formula & case & method & normal component of the P kinetic energy after 100.95 fs [eV] \\
\hline
bare (110)-oriented InP surface & recoil ejection of P from the surface, kick along the outward normal to the P atom, which has 3 P-In bonds to the surface and lies 0.01 Å below the highest atom, 1.47 nm² cell at 0 K, one trajectory after a recoil of 6.791 eV & r²SCAN molecular dynamics & 0.69 \\